Simulation summary

In2Pt2Ca3 in Pbcm by DFT (r2SCAN) → Pt 5d PDOS per atom integrated over occupied states 9.3, Pt 5d-band center vs. EF (occupied states) -3.06 eV, In 5s PDOS per atom integrated over occupied states 1.5, In 5s-band center vs. EF (occupied states) -5.58 eV, In 5p PDOS per atom integrated over occupied states 2.8, In 5p-band center vs. EF (occupied states) -2.09 eV
LaHfN2 in R-3m by DFT (r2SCAN) → N 2p PDOS per atom integrated over occupied states 4.1, N 2p-band center vs. EF (occupied states) -3.75 eV